Calculations on the band of the O-C stretch of CH3 bonded to O (the higher in wavenumber of 2 such; 2 modes per cell) at the reacting site after the step Hf-O-H* + Ti(OMe)4 → Hf-O-Ti(OMe)3* + MeOH (earlier: HfCl4 binds at O-H and loses Cl as HCl, then H2O replaces the grafted group's Cl with OH, releasing HCl (three times)) on (101) surface of α-cristobalite SiO<sub>2</sub> with 4.9 Q³ silanols/nm² (cell area 1.6 nm²) with r²SCAN+rVV10 (remark: not checked against measurements; the product may have lower forms) yield an infrared intensity (per cell, field normal to the surface) of 240 km/mol.